Task: estimate the HSE06+D3 result for a 2D slab of GaS2 (P-1) (2 monolayers).
Answer: computed lowest direct bandgap 2.236 eV and reciprocal of the direction-averaged inverse hole effective mass 2.386 m0

Task: estimate the SevenNet-l3i5 (machine-learned potential) result for a neutral F monovacancy in Sr2ScO3F (P4/nmm) (28-atom simulation cell, with respect to the elemental phases).
Answer: defect formation energy 6.12 eV